{"formula": "Ti₃Ir₂In₃ (101̄0) surface", "sg": "No. 189", "case": "d_slab = 6.3 Å", "xc": "BEEF-vdW", "remark": "doubtful: it includes the strain energy of another functional's geometry", "surface formation energy [J/m²]": 1.8}
{"formula": "Zr₃Fe₂Au (1 0 1) surface", "sg": "No. 123", "case": "d_slab = 8.9 Å", "xc": "MACE-MPA-0 (machine-learned potential)", "surface formation energy [J/m²]": 1.8}
{"formula": "CdAlSbSe", "sg": "R3m", "xc": "PET-OMAD-S (machine-learned potential)", "min. optical phonon freq. at Γ (imag. as negative) [cm-1]": 40.28}
{"formula": "Nb₂Ru₃In (1 1 0) surface", "sg": "No. 123", "case": "d_slab = 4.5 Å", "xc": "BEEF-vdW", "remark": "doubtful: it includes the strain energy of another functional's geometry", "surface formation energy [J/m²]": 1.8}
{"formula": "L21 HfPd₂Al (1 1 0) surface", "case": "d_slab = 9.0 Å", "xc": "AM05", "electron work function [eV]": 3.8}
{"formula": "Sr2Ca4La", "sg": "P3m1", "case": "neutral Ca vacancy (next to 6 Ca and 6 Sr), 28-atom cell", "xc": "r²SCAN", "average nearest-neighbor outward relaxation at the defect site [Å]": -0.026, "maximum host-atom displacement [Å]": 0.073}
{"formula": "monoclinic NaNiO₂ (1 0 0) surface", "case": "d_slab = 5.0 Å", "xc": "PET-OMat-S (machine-learned potential)", "surface formation energy [J/m²]": 1.1}
{"formula": "NaLiCaMgBr₆", "sg": "No. 146", "xc": "r²SCAN", "directionally averaged hole effective mass (harmonic mean) [m0]": 1.047, "E_mix (ref. Li₂CaMgBr₆ and Na₂CaMgBr₆, both R3) [meV/atom]": 6.478}
{"formula": "Hf₄CN₃", "sg": "No. 123", "xc": "HSEsol", "mean density of states in a window of roughly ±0.4 eV centred on E_F [states/eV per atom]": 0.227}
{"formula": "Sr₄BiTe₂Br", "sg": "No. 139", "xc": "r2SCAN+D3(BJ)-ATM", "E_f [eV atom⁻¹]": -1.9}
{"formula": "Na2TiO3", "case": "(001) film, about 8 Å thick, with K for the outermost Na", "xc": "GGA-PBEsol", "electron affinity χ [eV]": 0.9}
{"formula": "Te₂Se", "sg": "No. 160", "case": "2D sheet, 2-layer", "xc": "vdW-DF-C09", "average electron effective mass [m0]": 0.09}
{"formula": "Tl₂CdGeSe₄ (0 0 1) surface", "sg": "No. 121", "case": "d_slab = 6.7 Å", "xc": "sX-LDA", "electron affinity χ [eV]": 5.6}
{"formula": "ordered Cd₀.₅Hg₀.₅Se₀.₂₅Te₀.₇₅", "sg": "No. 25", "case": "Bi substituting for Te (Bi_Te) (site 1 of 2), 1-in-12 replacement", "xc": "r2SCAN+SOC", "remark": "doubtful: it includes the strain energy of another functional's geometry", "substitution energy E_sub [eV]": 1.5}
{"formula": "FeCo2Pt", "sg": "P4/mmm", "case": "Zn substituting for Fe, 12.5% Zn", "xc": "AM05", "mean density of states in a window of roughly ±0.4 eV centred on E_F [states/eV per atom]": 1.107, "spin polarization near E_F [%]": -43.58, "net spin magnetisation per cell [μ_B]": 47.52, "maximum local spin moment [μ_B]": 2.718}
{"formula": "Pd₂Cu₇Al₂Sn", "sg": "No. 44", "xc": "PET-OMat-S (machine-learned potential)", "E_f [eV atom⁻¹]": -0.3}
{"formula": "ScPtNiGa (101̄0) surface", "sg": "No. 186", "case": "d_slab = 14.4 Å", "xc": "GGA-PBEsol", "electron work function [eV]": 4.0}
{"formula": "CaAl₂SiO₆", "sg": "No. 9", "case": "Cd substituting for Al (Cd_Al) (4-fold site), 1-in-8 replacement", "xc": "GGA-PBEsol", "substitution energy E_sub [eV]": 8.0}
{"formula": "Ti₃W₄", "sg": "No. 42", "xc": "HSE06", "calculated bandgap [eV]": 0.0}
{"formula": "LiMnF₄ (0 0 1) surface", "sg": "No. 14", "case": "d_slab = 13.1 Å", "xc": "LDA+U", "maximum local spin moment [μ_B]": 3.718}
{"formula": "Mg₂RuCoSb₂", "sg": "No. 15", "case": "neutral Mg on the Co site (Mg_Co), cell size N_atoms = 24", "xc": "HSE06", "remark": "doubtful: the cells may be in different spin or electronic states, so their differences needn't come from the stated change", "net spin magnetisation per cell [μ_B]": 3.211, "maximum local spin moment [μ_B]": 1.637}
{"formula": "LaZnPO", "sg": "P4/nmm", "case": "(100) surface, 8.0 Å film", "xc": "MACE-MPA-0 (machine-learned potential)", "surface formation energy [J/m²]": 0.9}
{"formula": "Na₂AgP", "sg": "No. 63", "xc": "r²SCAN", "lattice parameter along the a axis [Å]": 8.619, "b-axis length [Å]": 7.153, "c [Å]": 5.568}
{"formula": "TaNb₂W₂Mo", "sg": "No. 38", "case": "neutral Mo vacancy (V_Mo), cell size N_atoms = 24", "xc": "r²SCAN", "average nearest-neighbor outward relaxation at the defect site [Å]": -0.044, "maximum host-atom displacement [Å]": 0.058}
{"formula": "ordered LaPd₂As₁.₅P₀.₅", "sg": "No. 115", "xc": "OFR2", "mean density of states in a window of roughly ±0.4 eV centred on E_F [states/eV per atom]": 0.381}
{"formula": "WO3", "sg": "Pm-3m", "xc": "DD-RSH-CAM", "calculated maximum gap around the Fermi energy [eV]": 2.038, "calculated ε(lowest unoccupied) − ε(highest occupied) [eV]": 2.038, "expt.": "WO3 (phase not stated): band gap = 2.8 eV (indirect, approximate)"}
{"formula": "SrMgZn₂Si₂", "sg": "No. 164", "xc": "GGA-PBEsol", "remark": "without LO-TO splitting", "highest Γ-point phonon frequency [cm-1]": 306}
{"formula": "VCl3", "sg": "P-31m", "xc": "MS1", "maximum local spin moment [μ_B]": 1.867}
{"formula": "HfZr3VN5", "sg": "I4mm", "case": "neutral N vacancy (next to 4 V and 2 Zr), 50-atom cell", "xc": "GGA-PBEsol", "remark": "not the ground state", "mean density of states in a window of roughly ±0.4 eV centred on E_F [states/eV per atom]": 0.431, "spin polarization near E_F [%]": 5.35, "net spin magnetisation per cell [μ_B]": 0.532, "maximum local spin moment [μ_B]": 0.969}
{"formula": "MgCd₂Zn₄Te₇", "sg": "No. 160", "case": "neutral native Mg interstitial (Mgᵢ), cell size N_atoms = 42", "xc": "HSE06", "maximum host-atom displacement [Å]": 2.756}
{"formula": "CrRuFeGe", "sg": "No. 160", "case": "neutral Ru vacancy (V_Ru), cell size N_atoms = 32", "xc": "rVV10", "remark": "doubtful", "net spin magnetisation per cell [μ_B]": 0.434, "maximum local spin moment [μ_B]": 1.925}
{"formula": "ordered In₀.₄Al₀.₆N (1 0 0) surface", "sg": "No. 5", "case": "d_slab = 14.6 Å", "xc": "r²SCAN", "VBM depth below vacuum [eV]": 4.1}